Computed values

crystal & space group & case & method & remark & result \\
\hline
ordered GeS$_{0.2}$Se$_{0.6}$Te$_{0.2}$ & R3m & - & PET-OMat-S (machine-learned potential) & - & formation energy -0.2 eV per atom \\
PdAgZnIn & F$\bar{4}$3m & - & PET-OMAD-S (machine-learned potential) & - & bulk modulus K 116 GPa \\
HfPt2Se5Te & P3m1 & -2.4% biaxial strain in the (0001) plane & r²SCAN+D3(BJ) & - & softest optical mode frequency at q = 0 (negative if unstable) 17.31 cm^-1 \\
Sr$_{2}$CaSnTe$_{4}$ & P2/m & - & PBEsol & doubtful & CBM effective mass 0.37 m_e \\
Al3B2As5 & I-4m2 & - & r²SCAN+rVV10 & - & formation energy -0.2 eV per atom \\
Sr$_{2}$Cu$_{2}$MgO$_{2}$Se$_{2}$ & I4/mmm & - & PBEsol & - & CBM effective mass 0.18 m_e \\
FeIrRh3 & Cm & - & PBEsol & not the ground state & net spin moment 0.6 μB/atom \\
AgGa$_{2}$BiTe$_{2}$ & I$\bar{4}$m2 & - & SevenNet-0 (machine-learned potential) & - & bulk modulus K 36 GPa \\
La$_{5}$Ag & P4/mmm & - & optB88-vdW & - & softest optical mode frequency at q = 0 (negative if unstable) 39.74 cm^-1 \\
Cu$_{2}$Ta$_{3}$ & P$\bar{3}$m1 & - & PBEsol & - & formation energy 0.5 eV per atom \\
MgTe & Fm-3m & - & PET-MAD-S 1.6+D3(BJ) (machine-learned potential) & - & energy per atom referenced to the R3m structure 45.78 meV atom⁻¹ \\
KNa$_{2}$Au$_{3}$SbP & R3m & ε$_{biax}$ = +0.8% in the (0001) plane & SOGGA11-X & - & theoretical energy band gap 2.2 eV \\